First-principles data

| Crystal | Symmetry | Functional | Remark | Magnetic moment per atom [μB/atom] |
|---|---|---|---|---|
| orthorhombic CaAgSn intermetallic | No. 62 | r²SCAN | - | 0.0 |
| orthorhombic uranium neptunium manganese boride (UNpMnB₆) | No. 55 | r²SCAN | - | 0.0 |
| triclinic lead fluoride (PbF₃) | No. 1 | r2SCAN+rVV10 | - | 0.0 |
| monoclinic Fe₂V₂O₅(PO₄)₂ | No. 5 | r2SCAN+U | - | 0.0 |
| hexagonal Rh₃Ga intermetallic | No. 194 | PBE | - | 0.0 |
| tetragonal AgAlTe₂ (silver aluminium telluride) | No. 92 | r²SCAN | - | 0.0 |
| orthorhombic Gd₂Pd intermetallic | No. 62 | r²SCAN | - | 5.2 |
| Li3Sc6Ag5Si4 | P-62m | r²SCAN | - | 0.0 |
| tetragonal cerium thorium carbide (CeThC) | No. 129 | r²SCAN | - | 0.0 |
| tetragonal MgGeP₂ (magnesium germanium diphosphide) | No. 92 | r²SCAN | - | 0.0 |
| monoclinic Ba₂Sr₄₈Zn₂₁ intermetallic | No. 10 | r²SCAN | - | 0.0 |
| orthorhombic Cs₃SbS₄ (cesium thioantimonate(V)) | No. 36 | r²SCAN | - | 0.0 |
| K2NaVO4 | P21/m | r²SCAN | - | 0.0 |
| orthorhombic lithium chromium vanadium sulfide (LiCrVS₃) | No. 70 | r²SCAN | - | 0.0 |
| monoclinic PdTeS | No. 4 | r2SCAN+rVV10 | - | 0.0 |
| rhombohedral potassium barium tin antimonide (KBa₃SnSb) | No. 160 | r2SCAN+rVV10 | - | 0.0 |
| cubic lutetium osmium germanide (LuOs₂Ge) | No. 225 | r²SCAN | - | 0.0 |
| tetragonal Ag₂GaBS₄ | No. 82 | PBE | - | 0.0 |
| tetragonal lanthanum bismuth telluride (LaBiTe) | No. 129 | r2SCAN+rVV10 | - | 0.0 |
| tetragonal strontium iron oxide (Sr₂FeO₄) | No. 129 | r2SCAN+U+rVV10 | the magnetic order is undecided | 0.0 |
| hexagonal ytterbium nickel phosphide (Yb₂Ni₁₂P₇) | No. 174 | r²SCAN | - | 0.0 |
| tetragonal zirconium beryllium silicide (ZrBe₂Si₂) | No. 139 | r²SCAN | - | 0.0 |
| LiAsO3 | Pnna | r2SCANh | - | 0.0 |
| rhombohedral Mn₃TeI₄ | No. 160 | r2SCAN+U+rVV10 | the magnetic order is undecided | 0.6 |